First-principles data

| compound | symmetry | system | observed | method | result |
|---|---|---|---|---|---|
| cubic PbCsF3 | Pm-3m | - | - | PBE | formation energy -2.5 eV per atom |
| CdEuGeSe4 | Ama2 | - | - | PBE+U | formation energy -1.2 eV per atom |
| MgGe2PbO5 | P3m1 | at 0.5 GPa | - | rVV10 | change in volume -1.419 % |
| B6N5P | P-6m2 | - | - | HSE06@PBE | calculated band gap 0.7 eV |
| Mo3NbS8 | Imm2 | +1.6% biaxial strain in the (010) plane | - | PBE+D3(BJ) | energy relative to the unstrained cell 7.305 meV/atom; mean in-plane stress, positive in tension 4.048 GPa |
| LuAlO3 | I4/mcm | - | - | SevenNet-l3i5 (machine-learned potential) | formation energy -3.3 eV per atom |
| NbHf5C2N4 | P-3m1 | - | - | PBE | volume 12 Å³ per atom |
| NaCsH2O2 | Pm | - | - | SevenNet-l3i5+D3(BJ) (machine-learned potential) | volume 18 Å³ per atom |
| ZnCdCl4 | - | two-dimensional crystal, +3% biaxial strain in its plane | - | PBE | calculated band gap 3.8 eV |
| ZrTa2C3 | P21/m | - | - | r2SCAN+rVV10 | density of states within about 0.4 eV of the Fermi level 0.273 states/eV per atom |
| AlB3N4 | Imm2 | at 3 GPa | - | MACE-MPA-0+D3(BJ) (machine-learned potential) | volume 9 Å³ per atom |
| bct Sn | I4/mmm | - | Sn (white): Debye temperature = 200 K (low temperature limit) | r2SCAN | elastic Debye temperature 136.3 K |